First-principles data

* wurtzite ZnO in P63mc, Al on Zn's site next to Cu on Zn's site, charge +1, spin 1/2, about Cs symmetry, nucleus: Zn with 4 O at 1.97 to 1.99 Å, 3.18 Å from the atom with the most spin, mean of 2 alike: hybrid DFT (HSE06) ⁶⁷Zn electric quadrupole coupling e²qQ/h -3.02 MHz, asymmetry of the EFG tensor 0.59, spin density integrated over the atom's Voronoi cell 0.000 electrons, d-orbital spin population in the atom's PAW sphere 0.001 electrons